formula; case; method; mean C–C distance (defect C to 2 neighbours) [Å]; oxygen–carbon bond distance in the defect center [Å]; total spin moment m_spin [μ_B]
4H-SiC; carbon-oxygen pair (C_i–O_i), 4H polytype, charge 0, C1 symmetry; DFT-r2SCAN; 1.525; 1.476; 0